With rev-vdW-DF2, we obtain for the reaction RuCp2* → Ru(cyclo[CCHCHCHCH])(Cp)* + H* on Ru(0001) precovered with 1.3 (Cp) per nm² (1.59 nm² cell) (remark: this method missed its lab check on clean surfaces' barriers) a transition-state energy relative to the adsorbed reactant of 0.10 eV.
With RPBE//rev-vdW-DF2, we obtain for the reaction cyclo[CH2CH2CH2CH2CH]* → cyclo[CH2CH2CH2CHCH]* + H* on Mo(110) a transition-state energy relative to the adsorbed reactant of 0.30 eV.